Task: estimate the r2SCAN+rVV10 result for the band of the Si-O stretch of OH bonded to Si (mixed with the bend of OH bonded to Si; motion of the slab's own bonds; 6 modes per cell) at the reacting site before the step O-H* + SiMe3(OMe) → O-SiMe2(OMe)* + CH4 on alpha-cristobalite SiO₂ (101) surface carrying 4.9 × 10¹⁴ single silanols/cm² (cell area 1.6 nm²) (remark: such values missed their lab check in r2SCAN+rVV10).
Answer: harmonic wavenumber (intensity-weighted mean) 916 cm-1 and harmonic wavenumber with D in place of H 879 cm-1